Computed values

Q: What does r²SCAN give for HfTa10O25 in P-4m2 (remark: the magnetic order is undecided)?
A: The maximum local magnetic moment is 0.29 μ_B, the magnetization is 0.07 T, the magnitude of the spin polarisation P at the Fermi energy is 54 % and the energy gain of the FM state over the most stable alternative spin configuration is 0.0 meV per magnetic atom.

Task: estimate the r²SCAN result for YBCO (Ba2YCu3O7).
Answer: maximum local magnetic moment 0.40 μ_B, magnetization 0.00 T, magnitude of the spin polarisation P at the Fermi energy 0.0 % and energy gain of the FM state over the most stable alternative spin configuration -26 meV per magnetic atom

Task: estimate the r²SCAN result for Sc8B2C3 in R-3m.
Answer: maximum local magnetic moment 0.07 μ_B, magnetization 0.01 T, magnitude of the spin polarisation P at the Fermi energy 6 % and energy gain of the FM state over the most stable alternative spin configuration 7 meV per magnetic atom

Q: What does r²SCAN give for SrNI in C2/m?
A: The maximum local magnetic moment is 0.07 μ_B, the magnetization is 0.03 T, the magnitude of the spin polarisation P at the Fermi energy is 45 % and the energy gain of the FM state over the most stable alternative spin configuration is 19 meV per magnetic atom.

Task: estimate the r²SCAN+U result for NiF (nickel(I) fluoride) in Cmmm.
Answer: maximum local magnetic moment 1.07 μ_B, magnetization 0.00 T and energy gain of the FM state over the most stable alternative spin configuration -34 meV per magnetic atom

Task: estimate the r²SCAN result for KTlZr2Te4 in R-3m (remark: the magnetic order is undecided).
Answer: maximum local magnetic moment 0.49 μ_B, magnetization 0.07 T, magnitude of the spin polarisation P at the Fermi energy 20 % and energy gain of the FM state over the most stable alternative spin configuration 1 meV per magnetic atom

Q: What does r²SCAN give for Rh2FeIn in P4/mmm?
A: The maximum local magnetic moment is 3.47 μ_B, the magnetization is 0.00 T, the magnitude of the spin polarisation P at the Fermi energy is 0.0 % and the energy gain of the FM state over the most stable alternative spin configuration is -9 meV per magnetic atom.

Q: What does r²SCAN give for BaFe2As2 (barium iron arsenide) in I4/mmm?
A: The maximum local magnetic moment is 2.91 μ_B, the magnetization is 0.00 T, the magnitude of the spin polarisation P at the Fermi energy is 0.0 % and the energy gain of the FM state over the most stable alternative spin configuration is -279 meV per magnetic atom.
Experiment gives it an ordered moment of 0.87 μB (for Fe).

Task: estimate the r²SCAN result for LaFe4Sb12 in Im-3.
Answer: maximum local magnetic moment 1.13 μ_B, magnetization 0.00 T, magnitude of the spin polarisation P at the Fermi energy 0.0 % and energy gain of the FM state over the most stable alternative spin configuration -16 meV per magnetic atom

Task: estimate the r²SCAN+rVV10 result for Li2MnZr2Br12 in P-31m (remark: the magnetic order is undecided).
Answer: maximum local magnetic moment 4.44 μ_B, magnetization 0.12 T and energy gain of the FM state over the most stable alternative spin configuration 0.0 meV per magnetic atom

Q: What does r²SCAN give for La4Mg2Be3Si5 in Amm2 (remark: the magnetic order is undecided)?
A: The maximum local magnetic moment is 0.17 μ_B, the magnetization is 0.06 T and the magnitude of the spin polarisation P at the Fermi energy is 0.0 %.

Task: estimate the r²SCANh result for NbRhP in Pnma.
Answer: maximum local magnetic moment 0.09 μ_B and magnetization 0.06 T

Task: estimate the r²SCAN result for ScCo2Al in Fm-3m (remark: the magnetic order is undecided).
Answer: maximum local magnetic moment 0.64 μ_B, magnetization 0.00 T, magnitude of the spin polarisation P at the Fermi energy 0.0 % and energy gain of the FM state over the most stable alternative spin configuration -1 meV per magnetic atom

Task: estimate the r²SCAN result for CaSc2 in I4/mmm.
Answer: maximum local magnetic moment 0.50 μ_B, magnetization 0.00 T, magnitude of the spin polarisation P at the Fermi energy 0.0 % and energy gain of the FM state over the most stable alternative spin configuration -10.1 meV per magnetic atom

Task: estimate the GGA-PBEsol result for Sr2TaReO6 in Fm-3m.
Answer: maximum local magnetic moment 0.42 μ_B, magnetization 0.08 T, magnitude of the spin polarisation P at the Fermi energy 2 % and energy gain of the FM state over the most stable alternative spin configuration 6 meV per magnetic atom

Q: What does r²SCAN give for Y3BCF in P-3m1 (remark: the magnetic order is undecided)?
A: The maximum local magnetic moment is 0.16 μ_B, the magnetization is 0.05 T, the magnitude of the spin polarisation P at the Fermi energy is 9 % and the energy gain of the FM state over the most stable alternative spin configuration is 0.3 meV per magnetic atom.

Task: estimate the r²SCAN+U result for NaMnIO6 in P312 (remark: the magnetic order is undecided).
Answer: maximum local magnetic moment 2.62 μ_B, magnetization 0.31 T and energy gain of the FM state over the most stable alternative spin configuration 0.0 meV per magnetic atom